## Sr3BN3 [P4/mmm]
r2SCAN + SOC results
remark: The undoped crystal's own electrons and holes change the coefficient by 10 μV/K or more up to 10¹⁸ per cm³ at 900 K, and the second set's often at heavier doping and lower temperature too. Those values hang on the gap, and on giving electrons and holes the same relaxation time. r2SCAN usually makes a gap too narrow. HSE06 gives these bands a gap of 1.30 eV
intrinsic conductivity per unit relaxation time (σ/τ) at T = 600 K: 0.0014 ×10¹⁸ per Ω m s
intrinsic conductivity per unit relaxation time (σ/τ) at T = 900 K: 0.040 ×10¹⁸ per Ω m s

## Li6Nb2O7 [P-1]
r2SCAN + SOC results
remark: The undoped crystal's own electrons and holes change the coefficient by 10 μV/K or more up to 10¹⁹ per cm³ at 600 K and up to 10²⁰ at 900 K, and the second set's often at heavier doping and lower temperature too. Those values hang on the gap, and on giving electrons and holes the same relaxation time. r2SCAN usually makes a gap too narrow. HSE06 gives these bands a gap of 1.28 eV
intrinsic conductivity per relaxation time σ/τ at 300 K along the least conductive axis: 0.00043 ×10¹⁸ per Ω m s
intrinsic conductivity per relaxation time σ/τ at 600 K along the least conductive axis: 0.068 ×10¹⁸ per Ω m s
intrinsic conductivity per relaxation time σ/τ at 900 K along the least conductive axis: 0.40 ×10¹⁸ per Ω m s

## Sr2ZnSbN [P21/m]
r2SCAN + SOC results
remark: The undoped crystal's own electrons and holes change the coefficient by 10 μV/K or more up to 10¹⁹ per cm³ at 900 K, and the second set's often at heavier doping and lower temperature too. Those values hang on the gap, and on giving electrons and holes the same relaxation time. r2SCAN usually makes a gap too narrow. HSE06 gives these bands a gap of 1.00 eV
σ/τ (undoped, best-conducting axis, 600 K): 0.035 ×10¹⁸ per Ω m s
σ/τ (undoped, best-conducting axis, 900 K): 0.56 ×10¹⁸ per Ω m s
relaxation-time-normalized conductivity at 600 K (undoped, second-highest principal value): 0.0066 ×10¹⁸ per Ω m s
relaxation-time-normalized conductivity at 900 K (undoped, second-highest principal value): 0.096 ×10¹⁸ per Ω m s
intrinsic conductivity per relaxation time σ/τ at 600 K along the least conductive axis: 0.0042 ×10¹⁸ per Ω m s
intrinsic conductivity per relaxation time σ/τ at 900 K along the least conductive axis: 0.058 ×10¹⁸ per Ω m s

## Nb2O3 [R-3]
r2SCAN + SOC results
remark: The undoped crystal's own electrons and holes change the coefficient by 10 μV/K or more up to 10¹⁸ per cm³ at 300 K, up to 10²⁰ at 600 K and up to 10²⁰ at 900 K, and the second set's often at heavier doping and lower temperature too. Those values hang on the gap, and on giving electrons and holes the same relaxation time. r2SCAN usually makes a gap too narrow. HSE06 gives these bands a gap of 0.49 eV
intrinsic conductivity per unit relaxation time (σ/τ) at T = 300 K: 0.055 ×10¹⁸ per Ω m s
intrinsic conductivity per unit relaxation time (σ/τ) at T = 600 K: 1.2 ×10¹⁸ per Ω m s
intrinsic conductivity per unit relaxation time (σ/τ) at T = 900 K: 3.3 ×10¹⁸ per Ω m s

## ZnMoN2 [P63mc]
r2SCAN + SOC results
remark: The undoped crystal's own electrons and holes change the coefficient by 10 μV/K or more up to 10¹⁹ per cm³ at 300 K, up to 10²⁰ at 600 K and up to 10²⁰ at 900 K, and the second set's often at heavier doping and lower temperature too. Those values, of which some even have their sign reversed, hang on the gap, and on giving electrons and holes the same relaxation time. r2SCAN usually makes a gap too narrow. HSE06 gives these bands a gap of 0.53 eV
intrinsic conductivity per unit relaxation time (σ/τ) at T = 300 K: 0.63 ×10¹⁸ per Ω m s
intrinsic conductivity per unit relaxation time (σ/τ) at T = 600 K: 3.0 ×10¹⁸ per Ω m s
intrinsic conductivity per unit relaxation time (σ/τ) at T = 900 K: 6.6 ×10¹⁸ per Ω m s

## Rb3Au3Sb2 [R-3m]
r2SCAN + SOC results
remark: The undoped crystal's own electrons and holes change the coefficient by 10 μV/K or more up to 10¹⁸ per cm³ at 900 K, and the second set's often at heavier doping and lower temperature too. Those values hang on the gap, and on giving electrons and holes the same relaxation time. r2SCAN usually makes a gap too narrow. HSE06 gives these bands a gap of 1.46 eV
intrinsic conductivity per unit relaxation time (σ/τ) at T = 900 K: 0.0069 ×10¹⁸ per Ω m s

## chalcopyrite AgGaSe2 [I-42d]
HSE06 + SOC results
undoped electrical conductivity over relaxation time along the a axis at 900 K: 0.00095 ×10¹⁸ per Ω m s
undoped conductivity σ along lattice vector c divided by scattering time τ at 900 K: 0.0010 ×10¹⁸ per Ω m s

## luzonite Ga3AlAs4 [P-43m]
HSE06 + SOC results
intrinsic conductivity per unit relaxation time (σ/τ) at T = 900 K: 0.00032 ×10¹⁸ per Ω m s

## Fe2TiSi [Fm-3m]
r2SCAN + SOC results
remark: The undoped crystal's own electrons and holes change the coefficient by 10 μV/K or more up to 10¹⁸ per cm³ at 600 K and up to 10¹⁹ at 900 K, and the second set's often at heavier doping and lower temperature too. Those values hang on the gap, and on giving electrons and holes the same relaxation time
intrinsic conductivity per unit relaxation time (σ/τ) at T = 600 K: 0.012 ×10¹⁸ per Ω m s
intrinsic conductivity per unit relaxation time (σ/τ) at T = 900 K: 0.24 ×10¹⁸ per Ω m s

## Ag2CuPO4 [P1]
r2SCAN + SOC results
remark: The undoped crystal's own electrons and holes change the coefficient by 10 μV/K or more up to 10¹⁹ per cm³ at 600 K and up to 10²⁰ at 900 K, and the second set's often at heavier doping and lower temperature too. Those values, of which some even have their sign reversed, hang on the gap, and on giving electrons and holes the same relaxation time. r2SCAN usually makes a gap too narrow. HSE06 gives these bands a gap of 1.60 eV
intrinsic conductivity per unit relaxation time (σ/τ) at T = 600 K: 0.016 ×10¹⁸ per Ω m s
intrinsic conductivity per unit relaxation time (σ/τ) at T = 900 K: 0.24 ×10¹⁸ per Ω m s

## BaP8 [P-1]
r2SCAN + SOC results
remark: The undoped crystal's own electrons and holes change the coefficient by 10 μV/K or more up to 10¹⁸ per cm³ at 900 K, and the second set's often at heavier doping and lower temperature too. Those values hang on the gap, and on giving electrons and holes the same relaxation time. r2SCAN usually makes a gap too narrow. HSE06 gives these bands a gap of 1.44 eV
σ/τ (undoped, best-conducting axis, 600 K): 0.00058 ×10¹⁸ per Ω m s
σ/τ (undoped, best-conducting axis, 900 K): 0.026 ×10¹⁸ per Ω m s
relaxation-time-normalized conductivity at 600 K (undoped, second-highest principal value): 0.00042 ×10¹⁸ per Ω m s
relaxation-time-normalized conductivity at 900 K (undoped, second-highest principal value): 0.020 ×10¹⁸ per Ω m s
intrinsic conductivity per relaxation time σ/τ at 600 K along the least conductive axis: 0.00030 ×10¹⁸ per Ω m s
intrinsic conductivity per relaxation time σ/τ at 900 K along the least conductive axis: 0.014 ×10¹⁸ per Ω m s

## ZnGa2Te4 [P-42m]
HSE06 + SOC results
undoped electrical conductivity over relaxation time along the a axis at 600 K: 0.00010 ×10¹⁸ per Ω m s
undoped electrical conductivity over relaxation time along the a axis at 900 K: 0.0076 ×10¹⁸ per Ω m s
undoped conductivity σ along lattice vector c divided by scattering time τ at 600 K: 0.00012 ×10¹⁸ per Ω m s
undoped conductivity σ along lattice vector c divided by scattering time τ at 900 K: 0.0086 ×10¹⁸ per Ω m s